According to hybrid DFT (HSE06), C13H13ClFNO6 (P2_1) has a calculated least direct gap of 3.94 eV and a calculated band gap with spin-orbit coupling of 3.94 eV. According to hybrid DFT (HSE06), InNb4Te8 (Imm2) has a calculated least direct gap of 0.64 eV. According to hybrid DFT (HSE06), Pb2In(PO4)(P2O7) (P2_1/c) has a calculated least direct gap of 5.80 eV, a calculated band gap with spin-orbit coupling of 5.33 eV and a calculated least direct gap with spin-orbit coupling of 5.36 eV. According to hybrid DFT (HSE06), Ti3W(PO4)6 (R3) has a calculated least direct gap of 3.99 eV, a calculated band gap with spin-orbit coupling of 3.86 eV and a calculated least direct gap with spin-orbit coupling of 3.86 eV. At the hybrid DFT (HSE06) level, Cs3Hg2MnCl9 (R-3m) shows a calculated least direct gap of 2.31 eV and a calculated band gap with spin-orbit coupling of 2.22 eV. At the DFT (r2SCAN) level, CdGaAlS4 (I-4) shows a calculated least direct gap of 2.99 eV. According to r²SCAN+rVV10, Na3CdSbSe4 (P2_1/c) has a calculated least direct gap of 2.39 eV and a calculated band gap with spin-orbit coupling of 2.14 eV. At the hybrid DFT (HSE06) level, Ag2HfF6 (P21/c) shows a calculated least direct gap of 4.45 eV, a calculated band gap with spin-orbit coupling of 4.32 eV and a calculated least direct gap with spin-orbit coupling of 4.36 eV. At the hybrid DFT (HSE06) level, CaAl4Si2O10(OH)2 (Cc) shows a calculated least direct gap of 6.73 eV and a calculated band gap with spin-orbit coupling of 6.60 eV. According to hybrid DFT (HSE06), RbCO2N5 (Cc) has a calculated least direct gap of 4.27 eV and a calculated band gap with spin-orbit coupling of 4.27 eV. At the hybrid DFT (HSE06) level, Ac2Pa2O7 (Fd-3m) shows a calculated least direct gap of 1.05 eV, a calculated band gap with spin-orbit coupling of 0.83 eV and a calculated least direct gap with spin-orbit coupling of 0.83 eV. According to hybrid DFT (HSE06), K3Y(AsO4)2 (P-3m1) has a calculated least direct gap of 5.97 eV and a calculated band gap with spin-orbit coupling of 5.87 eV.